DFT results

r2SCAN+rVV10 predicts that the reaction Zn-O + NH3 → Zn-NH2 + H-O of one molecule with one Zn-O bond in amorphous ZnSnO3 (at one 1.96 Å bond picked for a low product, with the attacked Zn bonded to 4 O, and the leaving O to 3 Zn and 1 Sn at angles of 98°, 109° and 148° to the bond, at the transition state) (remark: a learned potential made the glass; other bonds change too; the attacked bond doesn't fully break) has a Bader charge on the attacked Zn atom of 1.31 e, an AIM charge on the departing oxygen atom of -1.27 e, a Bader charge of the molecule-derived N of -1.47 e and a Bader charge of the transferred hydrogen of 0.53 e.